compound & symmetry & system & functional & remark & result \\
\hline
orthorhombic Pt₅NiGe₄ & Amm2, no. 38 & neutral Pt vacancy (site 3 of 3), 30-atom cell, from the pure elements & PBEsol & - & E_form 1.06 eV \\
Ba2LaRuS2O4 & I4/mmm & - & HISS & not the ground state; doubtful: it includes the strain energy of another functional's geometry & excess enthalpy over a mechanical mixture of Fm-3m Ba₂LaRuO₆ and Fm-3m Ba₂LaRuS₆ 125.7 meV/atom \\
Sc4SiTe3 & I4/mmm & - & PBEsol & without LO-TO splitting & highest phonon wavenumber at q = 0 (without LO–TO splitting) 352 cm-1 \\
rhombohedral Mo₃PtSe₄Te₄ & R3m, no. 160 & - & PBEsol & - & average DOS within approximately ±0.4 eV of the Fermi level 0.374 states/eV per atom \\
double perovskite MgLa₂GeO₆ & - & La-site Pb, 1 in 6 & HSE06 & doubtful: it includes the strain energy of another functional's geometry & substitution energy 8.05 eV \\
tetragonal Co₃Se₄ (tricobalt tetraselenide) & I4₁/amd, no. 141 & Se-site P, 1 in 16 & r2SCAN & - & substitution energy 0.38 eV \\
cubic NaRhF₆ & Fm-3m, no. 225 & F-site O, 16.7% O & r2SCAN & - & spin polarization around the Fermi energy 27.87 %; total spin moment m_s of the cell 3 Bohr magnetons; maximum local spin moment 1.171 Bohr magnetons \\
MgLaCuZn & F-43m & (110) surface, 12.2 Å film & HSE06 & - & workfunction 2.93 eV \\
Mg2RuH6 & Fm-3m & neutral H vacancy, 72-atom cell & vdW-DF-cx & - & total spin moment m_s of the cell 1 Bohr magnetons; maximum local spin moment 0.328 Bohr magnetons \\
tetragonal Mg₂ZrPt₉ & P4/mmm, no. 123 & neutral Mg vacancy, 24-atom cell & HSE06 & - & average DOS within approximately ±0.4 eV of the Fermi level 0.617 states/eV per atom \\
hexagonal FrCsMn₂Br₆ & P-6m2, no. 187 & - & PBEsol & not the ground state; doubtful & directionally averaged hole effective mass (harmonic mean) 1.110 m_e \\
monoclinic La₄Bi₂AsN₂ (010) & C2/m, no. 12 & 8.3 Å film & BEEF-vdW & doubtful: the gap is so narrow that the bands may be crossed or inverted & theoretical min. direct gap 0.074 eV \\
tetragonal Pt₂Au & I4/mmm, no. 139 & - & HSEsol & - & average DOS within approximately ±0.2 eV of the Fermi level 0.884 states/eV per atom; average v_F 4.784 10⁵ m/s \\
tetragonal V₂Ru₃Zn & P4/mmm, no. 123 & Ru-site Au (next to 6 Ru and 8 V), 1 in 12 & HSE06 & - & substitution energy 1.73 eV \\
monoclinic Ga₄Al₂P₃As₃ & Pm, no. 6 & neutral native P interstitial, 24-atom cell, from the pure elements & LDA & doubtful: it includes the strain energy of another functional's geometry & E_form 2.70 eV \\
Au7Ag2 & P-31m & - & SevenNet-l3i5 (machine-learned potential) & - & G_VRH 14.18 GPa; Young's modulus E in the Hill approximation 40.97 GPa; second-order elastic constant C11 156.3 GPa; second-order elastic constant C12 120.6 GPa; second-order elastic constant C13 108.7 GPa; second-order elastic constant C33 136.4 GPa \\
ZrTa4C5 & I4/mmm & W substituting for Ta (site 2 of 2), 1 in 20 & r2SCAN+SOC & doubtful: it includes the strain energy of another functional's geometry & substitution energy 1.96 eV \\
orthorhombic MoPd₅ & Cmmm, no. 65 & neutral Pd vacancy (site 2 of 3), 36-atom cell, Mo-rich & LDA & doubtful: it includes the strain energy of another functional's geometry & E_form 2.02 eV \\
rhombohedral CaPuO₄ & R-3m, no. 166 & - & PBEsol+SOC & - & maximum local spin moment 2.134 Bohr magnetons; largest magnitude of the atomic orbital moment μ_L 2.275 Bohr magnetons \\
orthorhombic CaTi₂In₃Ga & Fmm2, no. 42 & - & r2SCAN & - & bulk elastic modulus 78 GPa \\
monoclinic Ta₅Mo₂ & C2/m, no. 12 & - & HSE06 & - & average DOS within approximately ±0.2 eV of the Fermi level 0.696 states/eV per atom \\
tetragonal SrB₂C₂ (100) & I4/mcm, no. 140 & 10.8 Å film & HSE06 & - & theoretical min. direct gap 2.160 eV \\
ScAuIn & P-62m & (10-10) surface, 11.0 Å film & PBEsol & doubtful & average DOS within approximately ±0.2 eV of the Fermi level 0.695 states/eV per atom \\
monoclinic ordered Si₀.₅Ge₀.₅ (010) & P2₁/m, no. 11 & 5.9 Å film, hydrogen-capped & HSE06 & - & theoretical min. direct gap 2.114 eV \\